DFT results

Task: estimate the HSE06-D3(BJ)//r²SCAN+rVV10 result for the etch reaction SrF2(s) + HCOOH(g) → SrF(HCOO)(g) + HF(g) of bulk SrF2 (space group Fm-3m) (remark: only r2SCAN+rVV10 has a lab check's verdict).
Answer: net reaction energy per atom removed 4.15 eV

Q: What does HSE06 hybrid DFT give for a pair made of substitutional germanium on the aluminum site and substitutional fluorine on the oxygen site in alpha-aluminum(III) oxide (charge -1, spin 1/2, about C1 symmetry, nucleus: Ge with 2 O at 1.94 to 1.95 Å, part of the defect and with the most spin) (remark: this charge is never the stable one; the isotropic part lacks core polarization)?
A: The isotropic hyperfine coupling A_iso of the ⁷³Ge nucleus is -5.23 MHz and the uniaxial part (A∥ − A_iso)/2 of the Ge-73 hyperfine tensor is -44.8 MHz.

Task: estimate the optB88-vdW//rev-vdW-DF2 result for on-surface decomposition Co(CH3CH(CH3)NC(CH2)NCH(CH3)CH3)* → Co* + CH3CH(CH3)NC(CH2)NCH(CH3)CH3* over Co/Si-terminated CoSi2(110) (remark: the same calculation in rev-vdW-DF2 missed its lab check; the saddle has no imaginary mode on a rigid slab; the barrier may be too low, as DFT didn't follow the whole path).
Answer: forward barrier E_a,fwd, referenced to the adsorbed reactant 0.74 eV

Task: estimate the HSE06 on r²SCAN geometries result for an O atom (bonded to 3 In and 1 Ga at 2.07 to 2.26 Å) in amorphous In-Ga mixed oxide with a molar In-to-Ga ratio of 2:1 (quenched structure 5, no defects) (remark: such values missed their lab check; a learned potential made the glass).
Answer: ¹⁷O quadrupolar coupling constant C_Q 2.90 MHz